YScAg4 in P4/mmm | vdW-DF-C09 | DOS within ~0.4 eV of EF 0.439 states/eV per atom
hexagonal dinickel germanide in #194, Ta(Ge), 8.33% Ta | r²SCAN | DOS within ~0.4 eV of EF 0.537 states/eV per atom
La2FeGe4 in Amm2, neutral Ge vacancy (site 4 of 4), 35-atom cell | GGA-PBEsol | DOS within ~0.4 eV of EF 0.713 states/eV per atom | near-EF spin polarization -12.28 % | net spin magnetization integrated over the cell 7.577 μ_B | largest atomic spin magnetic moment 1.667 μ_B
La2Pt3AuAl4 in P-4m2, neutral La interstitial, 40-atom cell | MVS | DOS within ~0.4 eV of EF 0.503 states/eV per atom
trigonal Cu3Ru3Ir2 in #164 | GGA-PBEsol | DOS within ~0.4 eV of EF 0.828 states/eV per atom
monoclinic Ni2CuAl4 in #12, Fe(Ni) (site 2 of 2), 25% Fe | vdW-DF3-opt2 (remark: doubtful) | DOS within ~0.4 eV of EF 0.345 states/eV per atom
monoclinic TiMo3Al12 in #8, W(Mo) (site 1 of 3), 1 in 6 | r²SCAN (remark: doubtful: the average over energy may be far from the value at the Fermi level itself, and can even change the other way) | DOS within ~0.4 eV of EF 0.359 states/eV per atom
rhombohedral Fe6Co in #166 | HSE03 | DOS within ~0.4 eV of EF 0.475 states/eV per atom | near-EF spin polarization -54.53 % | largest atomic spin magnetic moment 3.010 μ_B
tetragonal ZrNbSi2As2 in #99, Ti(Zr), 1 in 4 | GGA-PBEsol | DOS within ~0.4 eV of EF 0.282 states/eV per atom
cubic Ti3Sn in #221, Ta(Sn), 1 in 8 | GGA-PBEsol | DOS within ~0.4 eV of EF 1.343 states/eV per atom
Ba3Mg2Zn in P4/mmm, Cd substituting for Zn, 1 in 4 | rev-vdW-DF2 | DOS within ~0.4 eV of EF 0.940 states/eV per atom
beta-RhBi2, V(Rh)⁰ (site 2 of 2), 24-atom cell | GGA-PBEsol | DOS within ~0.4 eV of EF 0.405 states/eV per atom
tetragonal Zr2Nb2CN in #99, W(Nb) (next to 4 C and 1 N), 1 in 8 | r2SCAN+D3(BJ)-ATM+SOC | DOS within ~0.4 eV of EF 0.634 states/eV per atom
tetragonal YbRu2P2 in #139, V(P)⁰, 25-atom cell | GGA-PBEsol (remark: doubtful: the average over energy may be far from the value at the Fermi level itself, and can even change the other way) | DOS within ~0.4 eV of EF 2.578 states/eV per atom
B1 uranium arsenide, Si(As), 1 in 16 | LDA | DOS within ~0.4 eV of EF 3.034 states/eV per atom | near-EF spin polarization 68.94 % | net spin magnetization integrated over the cell 32.68 μ_B | largest atomic spin magnetic moment 1.758 μ_B
monoclinic Ba4Se2IBr in #10 | r2SCAN+SOC | DOS within ~0.4 eV of EF 0.447 states/eV per atom